Task: estimate the r2SCAN result for orthorhombic UCuSr2S5 [Cmc21, No. 36].
Answer: conduction-band density-of-states effective mass 8.0 mₑ, effective conduction band density of states (300 K) 5.7e+20 cm⁻³, spacing of the two lowest conduction bands in the spin channel of the CBM 0.00 eV, hole effective mass mh* 1.5 mₑ, DOS effective mass m*_DOS (holes) 2.2 mₑ and effective density of states at the valence band edge at room temperature 8.4e+19 cm⁻³